Computed values

Crystal; Space group; Theory; Formation energy per atom [eV per atom]
Cu₂PdTi₂; No. 129; r2SCAN meta-GGA; -0.32
Na2PaU2Se6; C2/m; r²SCAN+rVV10; -1.56
Ca2MnO3; I4/mmm; r²SCAN+U; -2.83
OsAg₂BaCl₈; No. 2; r²SCAN+rVV10; -1.21
Tl2TmNpSe4; P2/m; r²SCAN+rVV10; -1.48
Ba2ZnTaO6; Fm-3m; r2SCAN meta-GGA; -2.73
GaInCu₄; No. 216; r2SCAN meta-GGA; 0.00
Co₂SbTe₂; No. 194; r²SCAN+rVV10; -0.11
C12H10Li2N4O10; P21/m; r²SCAN+rVV10; -0.71
CuCo₄Hf; No. 216; r2SCAN meta-GGA; -0.11
Ti₃S₄; No. 65; r2SCAN meta-GGA; -1.59
SrGeSe3; C2/m; r²SCAN+rVV10; -1.09
YbN₃O₉; No. 14; r²SCAN+rVV10; -0.98
Zn₉Au₂Sr; No. 141; r2SCAN meta-GGA; -0.29
BiHf; No. 198; r2SCAN meta-GGA; -0.23
Zn₅Mg₇; No. 12; r2SCAN meta-GGA; -0.04